Relaxed structures from a DFT study of O on Se's site next to O on Se's site in WSe2 (P63/mmc); 2H polytype, at the measured lattice

They can include metastable forms, forms that only their symmetry keeps from distorting, and reference structures, such as a clean host or a free molecule. Many lattices were held, and may come from another functional. Learned potentials proposed many of the starting structures, and made any amorphous part.

A supercell with the defect (2 O, 46 Se and 24 W atoms), relaxed in r2SCAN:
72
Lattice="-9.846 5.6846 0 -9.846 -5.6846 0 3.282 0 12.96" pbc="T T T"
Se -8.2 -4.739 1.57
Se -13.12 -1.901 1.575
Se -9.839 -1.901 1.574
Se -6.556 -1.9 1.574
Se -3.269 -1.895 1.576
Se -14.759 0.945 1.573
Se -11.481 0.944 1.574
Se -8.199 0.944 1.573
Se -4.913 0.943 1.574
Se -1.634 0.934 1.576
Se -9.847 3.788 1.57
Se -6.557 3.785 1.568
W -9.837 -3.796 3.24
W -6.557 -3.795 3.24
W -14.762 -0.951 3.238
W -11.478 -0.951 3.241
W -8.196 -0.951 3.24
W -4.913 -0.952 3.241
W -1.631 -0.952 3.249
W -13.118 1.893 3.241
W -9.837 1.895 3.24
W -6.555 1.893 3.238
W -3.271 1.89 3.242
W -8.198 4.733 3.231
Se -8.197 -4.75 4.905
Se -13.122 -1.898 4.906
Se -9.838 -1.899 4.906
Se -6.557 -1.902 4.906
Se -3.276 -1.9 4.912
Se -14.762 0.943 4.905
Se -11.478 0.944 4.907
Se -8.197 0.945 4.905
Se -4.917 0.945 4.906
Se -1.631 0.944 4.911
Se -9.83 3.789 4.909
Se -6.562 3.789 4.904
Se -9.797 -3.844 8.066
Se -6.623 -3.846 8.067
Se -14.853 -0.961 8.067
Se -1.569 -0.961 8.065
Se -11.493 -0.948 8.064
Se -8.211 -0.935 8.058
Se -4.929 -0.941 8.063
Se -13.138 1.896 8.058
Se -3.276 1.892 8.055
Se -9.827 1.973 8.066
Se -6.592 1.973 8.066
O -8.209 4.74 8.549
W -8.214 -4.926 9.721
W -13.155 -1.9 9.719
W -9.839 -1.909 9.72
W -6.584 -1.907 9.72
W -3.267 -1.893 9.719
W -14.791 0.941 9.72
W -1.622 0.936 9.72
W -11.485 0.969 9.72
W -8.211 0.975 9.721
W -4.933 0.971 9.719
W -9.683 3.891 9.721
W -6.736 3.885 9.72
O -8.208 4.741 10.893
Se -9.797 -3.843 11.376
Se -6.621 -3.845 11.373
Se -14.852 -0.961 11.372
Se -1.57 -0.962 11.376
Se -11.493 -0.947 11.376
Se -8.21 -0.936 11.383
Se -4.927 -0.94 11.375
Se -13.137 1.896 11.38
Se -3.278 1.892 11.383
Se -9.827 1.973 11.375
Se -6.59 1.973 11.374

A supercell with the defect (2 O, 46 Se and 24 W atoms), relaxed in HSE06:
72
Lattice="-9.846 5.6846 0 -9.846 -5.6846 0 3.282 0 12.96" pbc="T T T"
Se -8.197 -4.741 1.583
Se -13.119 -1.902 1.587
Se -9.837 -1.901 1.587
Se -6.554 -1.9 1.588
Se -3.268 -1.897 1.59
Se -14.759 0.943 1.586
Se -11.479 0.943 1.587
Se -8.197 0.943 1.587
Se -4.911 0.941 1.587
Se -1.632 0.935 1.589
Se -9.845 3.786 1.584
Se -6.555 3.783 1.582
W -9.835 -3.797 3.241
W -6.555 -3.796 3.24
W -14.76 -0.953 3.239
W -11.476 -0.952 3.241
W -8.194 -0.952 3.241
W -4.911 -0.953 3.242
W -1.63 -0.953 3.248
W -13.117 1.891 3.241
W -9.836 1.893 3.241
W -6.553 1.891 3.239
W -3.269 1.889 3.242
W -8.196 4.731 3.232
Se -8.196 -4.75 4.892
Se -13.12 -1.899 4.894
Se -9.836 -1.901 4.894
Se -6.555 -1.903 4.895
Se -3.274 -1.902 4.898
Se -14.761 0.942 4.893
Se -11.476 0.942 4.895
Se -8.195 0.944 4.893
Se -4.915 0.944 4.894
Se -1.629 0.942 4.898
Se -9.829 3.788 4.895
Se -6.56 3.787 4.891
Se -9.799 -3.84 8.079
Se -6.625 -3.843 8.08
Se -14.853 -0.961 8.08
Se -1.572 -0.961 8.077
Se -11.494 -0.946 8.077
Se -8.212 -0.933 8.068
Se -4.93 -0.94 8.076
Se -13.14 1.896 8.069
Se -3.279 1.894 8.067
Se -9.829 1.973 8.079
Se -6.592 1.973 8.08
O -8.21 4.742 8.56
W -8.216 -4.928 9.72
W -13.156 -1.9 9.719
W -9.838 -1.905 9.72
W -6.587 -1.904 9.719
W -3.268 -1.895 9.719
W -14.792 0.943 9.719
W -1.625 0.938 9.719
W -11.488 0.972 9.719
W -8.213 0.975 9.72
W -4.933 0.973 9.719
W -9.682 3.894 9.72
W -6.741 3.889 9.72
O -8.211 4.742 10.88
Se -9.799 -3.84 11.361
Se -6.624 -3.842 11.359
Se -14.852 -0.96 11.358
Se -1.573 -0.961 11.361
Se -11.494 -0.945 11.362
Se -8.211 -0.935 11.371
Se -4.929 -0.94 11.362
Se -13.139 1.897 11.369
Se -3.279 1.894 11.372
Se -9.83 1.973 11.361
Se -6.591 1.974 11.36

A supercell with the defect (2 O, 46 Se and 24 W atoms), relaxed in PBEsol:
72
Lattice="-9.846 5.6846 0 -9.846 -5.6846 0 3.282 0 12.96" pbc="T T T"
Se -8.197 -4.739 1.565
Se -13.116 -1.901 1.571
Se -9.836 -1.9 1.569
Se -6.554 -1.899 1.57
Se -3.268 -1.896 1.575
Se -14.757 0.945 1.569
Se -11.478 0.945 1.569
Se -8.196 0.944 1.569
Se -4.908 0.941 1.57
Se -1.632 0.936 1.574
Se -9.843 3.786 1.568
Se -6.553 3.784 1.564
W -9.834 -3.795 3.24
W -6.554 -3.795 3.238
W -14.758 -0.951 3.237
W -11.474 -0.95 3.24
W -8.193 -0.95 3.239
W -4.91 -0.952 3.242
W -1.628 -0.952 3.249
W -13.116 1.892 3.241
W -9.834 1.894 3.239
W -6.551 1.893 3.237
W -3.267 1.89 3.243
W -8.194 4.733 3.23
Se -8.194 -4.748 4.905
Se -13.119 -1.897 4.909
Se -9.834 -1.899 4.909
Se -6.554 -1.901 4.91
Se -3.273 -1.901 4.915
Se -14.761 0.943 4.908
Se -11.475 0.944 4.91
Se -8.193 0.946 4.908
Se -4.914 0.945 4.91
Se -1.627 0.944 4.915
Se -9.828 3.787 4.909
Se -6.557 3.789 4.904
Se -9.801 -3.837 8.065
Se -6.625 -3.84 8.067
Se -14.851 -0.963 8.067
Se -1.578 -0.963 8.063
Se -11.496 -0.948 8.061
Se -8.214 -0.935 8.055
Se -4.932 -0.941 8.059
Se -13.141 1.895 8.056
Se -3.279 1.892 8.051
Se -9.834 1.969 8.065
Se -6.592 1.969 8.065
O -8.211 4.74 8.548
W -8.218 -4.927 9.721
W -13.155 -1.9 9.721
W -9.844 -1.907 9.722
W -6.585 -1.904 9.721
W -3.273 -1.893 9.719
W -14.792 0.943 9.72
W -1.627 0.937 9.72
W -11.489 0.966 9.721
W -8.214 0.972 9.721
W -4.935 0.968 9.719
W -9.686 3.892 9.72
W -6.74 3.885 9.721
O -8.212 4.741 10.893
Se -9.802 -3.839 11.378
Se -6.624 -3.84 11.374
Se -14.85 -0.963 11.374
Se -1.579 -0.963 11.377
Se -11.497 -0.947 11.382
Se -8.213 -0.936 11.387
Se -4.929 -0.94 11.381
Se -13.141 1.896 11.385
Se -3.28 1.891 11.388
Se -9.834 1.97 11.376
Se -6.589 1.969 11.376

A supercell with the defect (2 O, 46 Se and 24 W atoms), relaxed in RPBE:
72
Lattice="-9.846 5.6846 0 -9.846 -5.6846 0 3.282 0 12.96" pbc="T T T"
Se -8.201 -4.735 1.546
Se -9.841 -1.896 1.55
Se -14.762 0.949 1.55
Se -4.915 0.946 1.55
Se -9.849 3.793 1.545
Se -6.558 3.789 1.546
Se -13.123 -1.895 1.551
Se -6.558 -1.895 1.552
Se -3.27 -1.89 1.55
Se -11.482 0.949 1.551
Se -8.202 0.95 1.55
Se -1.635 0.939 1.551
W -9.837 -3.791 3.241
W -6.559 -3.791 3.241
W -14.763 -0.947 3.24
W -11.479 -0.947 3.24
W -8.198 -0.945 3.24
W -4.913 -0.947 3.241
W -1.631 -0.948 3.248
W -13.121 1.899 3.24
W -9.838 1.901 3.24
W -6.556 1.897 3.239
W -3.272 1.895 3.241
W -8.2 4.738 3.232
Se -8.199 -4.746 4.931
Se -13.124 -1.894 4.93
Se -9.839 -1.895 4.93
Se -6.559 -1.896 4.93
Se -3.277 -1.895 4.935
Se -14.764 0.948 4.93
Se -11.48 0.949 4.929
Se -4.918 0.95 4.93
Se -1.632 0.948 4.933
Se -8.199 0.951 4.93
Se -9.831 3.794 4.934
Se -6.564 3.794 4.928
Se -9.799 -3.842 8.043
Se -6.62 -3.846 8.045
Se -14.845 -0.968 8.044
Se -11.491 -0.951 8.038
Se -1.574 -0.967 8.041
Se -8.21 -0.941 8.034
Se -4.927 -0.946 8.039
Se -13.136 1.891 8.034
Se -3.277 1.888 8.031
Se -9.828 1.964 8.044
Se -6.587 1.963 8.043
O -8.207 4.736 8.527
W -8.214 -4.922 9.721
W -13.15 -1.903 9.72
W -9.84 -1.911 9.72
W -6.581 -1.91 9.72
W -3.268 -1.898 9.719
W -14.787 0.937 9.719
W -1.624 0.933 9.72
W -11.483 0.962 9.719
W -8.21 0.967 9.721
W -4.932 0.963 9.719
W -9.69 3.883 9.72
W -6.727 3.875 9.72
O -8.207 4.736 10.913
Se -9.799 -3.842 11.398
Se -6.618 -3.845 11.395
Se -14.844 -0.967 11.395
Se -11.491 -0.95 11.401
Se -1.574 -0.967 11.398
Se -8.208 -0.942 11.406
Se -4.925 -0.946 11.4
Se -13.135 1.89 11.404
Se -3.276 1.888 11.408
Se -9.828 1.965 11.397
Se -6.585 1.963 11.397
